Calculated properties

- intermetallic ThAgSn$_{2}$ (I4/mmm): the Boltzmann equation for a metal (on r²SCAN's electron-phonon coupling, with PBEsol's spin-orbit correction) mean free path of electrons at 300 K in r2SCAN, with any correction for spin-orbit coupling 5.5 nm, phonon-limited resistivity at 300 K in r2SCAN, with any correction for spin-orbit coupling 41.48 μΩ cm, resistivity at 300 K of a square wire 8 nm wide in r2SCAN, with any correction for spin-orbit coupling 57.4 μΩ cm, Drude lifetime of the electrons at 300 K 9.03 fs, ratio of the highest to the lowest resistivity by direction in r2SCAN, with any correction for spin-orbit coupling 1.88, phonon-limited resistivity at 300 K along the best direction in r2SCAN, with any correction for spin-orbit coupling 35.02 μΩ cm
- Cu$_{2}$SiSe$_{3}$ (Cc), temperature: 600, bands: hse06, carriers: holes, doping: 19: phonons at Γ and the response to a field (r²SCAN+rVV10) static permittivity, as AMSET was given it 12.1, polar phonon's effective energy 34 meV
- Ca2Al3Ge (Cm): r2SCAN ratio of the second-greatest to the greatest of the three principal plasma energies 0.95, share of sunlight that a flat surface absorbs 44 %, transmittance of daylight through a film 10 nm thick 21 %, plasmonic quality −ε1/ε2 at 532 nm 0.00, reflectance at 532 nm 53 %, contrast of the reflectance between polarisations at 532 nm 11 points
- chalcopyrite MgSiAs$_{2}$: an independent-particle absorption spectrum (r²SCAN, shifted to HSE06's gap) theoretical height of the onset of absorption above the band gap 0.84 eV, birefringence at 589 nm 0.073, refractive index at 589 nm 3.29
- GaAlSb2 (P-4m2): r2SCAN electrons' distance to the next band at their edge 0.92 eV, holes' least distance to the next band, among the states near their edge 0.00 eV, hole mass in the lightest direction 0.34 mₑ, hole mass in the heaviest direction 0.34 mₑ, distance from the holes' edge to the other spin's 0.00 eV, holes' distance to the next band at their edge 0.00 eV
- intermetallic Sc$_{4}$CoZn$_{3}$(110) surface (P4/mmm): r2SCAN surface energy 1.52 J/m²
- manganese iron boride (Mn$_{2}$Fe$_{21}$B$_{6}$) (Fm$\bar{3}$m): r2SCAN shear modulus 82 GPa, Young's modulus 211 GPa
- intermetallic La$_{5}$Ir$_{2}$ (C2/c): r2SCAN (remark: the magnetic order is undecided) largest atomic moment 0.04 μB, magnetisation 0.02 T, size of the spin polarisation at Fermi level 6 %, lead of parallel spins over the best other order 3 meV per magnetic atom
- Sr$_{2}$MnSbO$_{6}$ (I4/m): HSE06 theoretical band gap 1.98 eV
- Sc2Hf2N3 (C2/m), (31-1) surface: r2SCAN surface energy 1.58 J/m²
- LiV4O10 (Pm): r²SCAN+U volume 12.4 Å³ per atom
- vanadium manganese silicide (V$_{3}$Mn$_{3}$Si$_{2}$) (R3m): r2SCAN net moment 0.50 μB per atom
- zinc ruthenium oxide (ZnRuO$_{4}$) (P2/c): r2SCAN energy of formation -1.13 eV per atom
- intermetallic YAgAl$_{2}$ (Cmcm): r2SCAN density 5.28 g/cm³, energy above competing phases 48 meV/atom, cohesive energy 3.97 eV/atom, states at Fermi level 0.39 per eV per atom
- intermetallic V$_{7}$Co$_{6}$ (R$\bar{3}$m): r2SCAN net moment 0.00 μB per atom
- tin telluride (Sn$_{5}$Te$_{6}$) (R$\bar{3}$m): Boltzmann equation in the hybrid HSE06+D3 (remark: without scattering by electrons; metallic, and in good metals electrons carry most of the heat; the lattice part leaves out scattering by electrons, so may be too high) electronic thermal conductivity by Wiedemann Franz at 300 K (r2SCAN) 6.70 W/(m K), mean lattice thermal conductivity in HSE06 at 300 K 2.64 W/(m K)
- intermetallic LuCu$_{4}$Al$_{8}$(310) surface (I4/mmm): r2SCAN surface energy 1.34 J/m²
- silver cobalt indium selenide (AgCo$_{4}$InSe$_{8}$) (F$\bar{4}$3m): r2SCAN shear modulus 37 GPa, Young's modulus 98 GPa
- zinc-blende Ge$_{0.5}$Si$_{0.5}$ (F$\bar{4}$3m): r2SCAN electronic permittivity by r2SCAN 12.87
- Ga4SnSb2Te (I-42m): HSEsol theoretical band gap 0.81 eV
- potassium tin oxide (K$_{2}$SnO$_{3}$) (Pnma): r²SCAN+rVV10 lattice thermal conductivity along a at 300 K by the Boltzmann equation in r2SCAN 2.48 W/(m K), lattice thermal conductivity along b at 300 K by the Boltzmann equation in r2SCAN 1.39 W/(m K), lattice thermal conductivity along c at 300 K by the Boltzmann equation in r2SCAN 1.07 W/(m K), free path beyond which half of the heat is carried at 300 K by the Boltzmann equation in r2SCAN 4.0 nm, mean lattice thermal conductivity with one isotope of each element at 300 K by the Boltzmann equation in r2SCAN 1.66 W/(m K), share of the heat-carrying phonons' scattering that is by four-phonon collisions at 300 K by the Boltzmann equation in r2SCAN 17.3 %
- sodium cobalt fluoride (Na$_{5}$Co$_{3}$F$_{12}$) (P$\bar{1}$): r²SCAN+U largest atomic moment 3.13 μB, magnetisation 0.20 T, lead of parallel spins over the best other order -26 meV per magnetic atom
- zirconium ruthenium oxide (Zr$_{3}$RuO) (Cmcm), temperature: 300: self-consistent phonons (a learned potential corrected by r²SCAN, on DFT's structure as the potential relaxed it when warm) lowest static frequency in the superlattice at 300 K by SCPH in a potential corrected to r2SCAN 1 cm⁻¹, static frequency of the softest mode that doubles the cell at 300 K by SCPH in a potential corrected to r2SCAN 1 cm⁻¹, static frequency of the lowest optical mode at Γ at 300 K by SCPH in a potential corrected to r2SCAN 75 cm⁻¹, anharmonicity σ, with zero-point motion, at 300 K by SCPH in a potential corrected to r2SCAN 0.23, volume at 300 K by SCPH in a potential corrected to r2SCAN 16.94 Å³ per atom, vibrational free energy at 300 K by SCPH in a potential corrected to r2SCAN -9.2 meV per atom
- Sr$_{2}$GeTe$_{2}$S$_{2}$ (P2$_{1}$/m): HSE06 theoretical band gap 1.07 eV
- Rb$_{2}$Pt(CN)$_{4}$ (Imma): r2SCAN shear modulus 6 GPa, Young's modulus 16 GPa
- intermetallic HfMoZn$_{4}$(210) surface (F$\bar{4}$3m): r2SCAN surface energy 2.08 J/m²
- natroxalate (Na$_{2}$C$_{2}$O$_{4}$): r2SCAN shear modulus 20 GPa, Young's modulus 52 GPa
- ordered InSe$_{0.75}$S$_{0.25}$ (P6$_{3}$mc): r²SCAN's bands fitted to HSE06's (with spin-orbit coupling) band gap of the bands used, in HSE06 with spin-orbit coupling 1.33 eV
- CaCN$_{2}$ (R$\bar{3}$m): r2SCAN theoretical band gap 3.99 eV
- Y4BS3 (Cmmm): r2SCAN density 4.58 g/cm³, energy above competing phases 8 meV/atom, cohesive energy 5.82 eV/atom, states at Fermi level 0.25 per eV per atom
- Li2Ni3F8 (C2/m): r²SCAN+U bulk modulus 63 GPa
- La$_{3}$CuGeSe$_{7}$ (P6$_{3}$): AMSET without the carriers' screening of phonons (r²SCAN's bands fitted to HSE06's, with spin-orbit coupling) mobility of electrons at 900 K by AMSET 5 cm²/(V s), peak power factor with electrons at 900 K by AMSET 5.2 μW/(cm K²), Seebeck coefficient with 10¹⁹ electrons per cm³ at 900 K by AMSET -456 μV/K, peak figure of merit with electrons at 900 K for an assumed lattice 0.40, mobility of electrons at 900 K by AMSET along the second-best axis 3 cm²/(V s), rate at which polar phonons scatter electrons in the pure crystal at 900 K 381.9 per ps